DFT results

In2PSb (space group R3m, rhombohedral) | DFT (LDA) | Debye temperature ΘD from the average sound velocity: 234.7 K
In2Al3N3P2 (space group R3m, rhombohedral) | DFT-PBEsol | Debye temperature ΘD from the average sound velocity: 422.6 K
Cd2SnSiN4 (space group I-4) | DFT (LDA) | Debye temperature ΘD from the average sound velocity: 462.2 K
CsRbWF6 (space group P3m1, trigonal) | DFT-PBEsol | Debye temperature ΘD from the average sound velocity: 174.9 K
Cs2AuCl (space group P4/mmm, tetragonal) | DFT-PBEsol | Debye temperature ΘD from the average sound velocity: 130.9 K
Cs4AuI2Cl (space group P2/m, monoclinic) | DFT-PBEsol | Debye temperature ΘD from the average sound velocity: 97.58 K
MgTiIrZn (space group F-43m, cubic) | DFT-PBEsol | Debye temperature ΘD from the average sound velocity: 319.2 K
NaBZrO4 (space group I-4, tetragonal) | HISS | Debye temperature ΘD from the average sound velocity: 425.4 K
SnO2 (tin dioxide) (space group Fddd, orthorhombic) | DFT-r2SCAN | Debye temperature ΘD from the average sound velocity: 420.3 K [measured: SnO2 (rutile, P42/mnm): Debye temperature = 563 K]
NiRh2 (space group I4/mmm) | DFT-PBEsol | Debye temperature ΘD from the average sound velocity: 489.4 K
Pt5RuGe2Si (space group Amm2, orthorhombic) | DFT-PBEsol | Debye temperature ΘD from the average sound velocity: 247.8 K
SrCaPI (space group R3m, rhombohedral) | DFT-PBEsol | Debye temperature ΘD from the average sound velocity: 245.9 K
TaWMo2C4 (space group P2/m, monoclinic) | DFT-PBEsol | Debye temperature ΘD from the average sound velocity: 607.4 K
Ti5Cu (space group Cmmm) | DFT-PBEsol | Debye temperature ΘD from the average sound velocity: 329.9 K
TiNbMoAl (space group P4mm, tetragonal) | DFT-HSE06 | Debye temperature ΘD from the average sound velocity: 461.5 K
GaAlSb2 (space group P-4m2, tetragonal) | DFT-PBEsol | Debye temperature ΘD from the average sound velocity: 267.3 K
LiThNSe (space group R-3m) | DFT-PBEsol | Debye temperature ΘD from the average sound velocity: 311.5 K
La3YAs4 (space group Cmmm, orthorhombic) | DFT-PBEsol | Debye temperature ΘD from the average sound velocity: 294.7 K
Li2SiSe3 (space group Imm2, orthorhombic) | B3LYP | Debye temperature ΘD from the average sound velocity: 249.6 K
Ge3SiO8 (space group C2/m, monoclinic) | DFT-PBEsol | Debye temperature ΘD from the average sound velocity: 809.2 K
BeScAlSe4 (space group I-4, tetragonal) | BEEF-vdW | Debye temperature ΘD from the average sound velocity: 238.1 K
theta-tantalum nitride | DFT-PBEsol | Debye temperature ΘD from the average sound velocity: 616.3 K
Na4BaAs2 (space group R-3m) | DFT-PBEsol | Debye temperature ΘD from the average sound velocity: 252.2 K
CaZnVO4 (space group Imma, orthorhombic) | PET-OMat-S (machine-learned potential) | Debye temperature ΘD from the average sound velocity: 440.4 K